| Formula | Case | Functional | Remark | Result |
|---|---|---|---|---|
| Al in place of Hf at the 180° domain wall on (010) in polar orthorhombic (Pca21) HfO2 | with the tetragonal pattern kept and the polar layers in register, at -1% biaxial strain across the polar axis, charge -1, defect at (0, 0, 0) of the non-polar parent's cell, one defect per 53 Å² of wall | PBEsol on r2SCAN+rVV10 geometries | not checked against measurements; the wall slides freely from some places; the wall is held partway through a step, so it depends on the defects' spacing; uncorrected for its images' field, which can attract the wall | E_bind (defect–wall, positive when attractive) 0.247 eV |
| reaction Ru(PhEt)(chd)* → Ru(PhEt)* + chd* on Ru(10-15) precovered with 11.8 H per nm² | 1.69 nm² cell, PhEt: ethylbenzene, chd: 1,3-cyclohexadiene | rev-vdW-DF2 | this method missed its lab check on clean surfaces' barriers; an adsorbate's ring lies on the surface, and has nearly left its metal; the barrier may be far too high, as the top wasn't joined to the reactant; no saddle, as the path falls straight to the products | energy barrier of the proposed pathway from the adsorbed reactant 0.79 eV |